Compound & Space group & Method & Result \\
\hline
RhPd2Au & R-3m & r2SCAN & N(EF) with SOC 0.96 per eV per atom \\
Au4 Ba1 Ca2 Mg1 & R-3m & r2SCAN & N(EF) with SOC 0.52 per eV per atom \\
Cu6 Hf1 Sc5 & Cmmm & r2SCAN & N(EF) with SOC 0.59 per eV per atom; atomization energy per atom with SOC 4.36 eV/atom \\
MgRuIr2 & P4/mmm & r2SCAN & N(EF) with SOC 0.65 per eV per atom; atomization energy per atom with SOC 5.33 eV/atom \\
Ag1 Au4 Ga3 Sr2 & P-4m2 & r2SCAN & N(EF) with SOC 0.41 per eV per atom \\
SrIrAl5 & P4/mmm & r2SCAN & N(EF) with SOC 0.28 per eV per atom \\
Ag1 Bi1 Pt1 & F-43m & r2SCAN & N(EF) with SOC 0.43 per eV per atom \\
Al2 Au1 Y2 & P4/mbm & r2SCAN & N(EF) with SOC 0.65 per eV per atom \\
Ag1 Pt3 Zn2 & P4/mmm & r2SCAN & N(EF) with SOC 0.28 per eV per atom \\
Rh1 Sb3 Sr3 & C2/m & r2SCAN+rVV10 & N(EF) with SOC 0.45 per eV per atom \\
Al1 Au2 Mg3 & Ibam & r2SCAN & N(EF) with SOC 0.34 per eV per atom \\
Co2SbAs & Pmma & r2SCAN & N(EF) with SOC 0.48 per eV per atom \\
CePa2Pu3N6 & C2/m & r2SCAN & N(EF) with SOC 0.46 per eV per atom \\
Au1 Ba1 Ge1 Zn2 & I4mm & r2SCAN & N(EF) with SOC 0.33 per eV per atom \\
Al3 Pt1 Sc4 & P4/mmm & r2SCAN & N(EF) with SOC 0.36 per eV per atom; atomization energy per atom with SOC 4.68 eV/atom \\
Fe1 Te2 & C2/m & r2SCAN & N(EF) with SOC 0.50 per eV per atom \\